Calculated properties

rhombohedral CGe2Pb (#160), +0.8% biaxial strain in the (11-20) plane; LAK; computed bandgap 0.00 eV
MgZrF6 (Fm-3m); r2SCAN; computed bandgap 7.42 eV
orthorhombic Ge2HfO8Zr (#25), at 8 GPa; PBE+D3(BJ); computed bandgap 1.33 eV
GaSbSe2Te, isolated sheet, +3% biaxial strain in its plane; LDA; computed bandgap 0.21 eV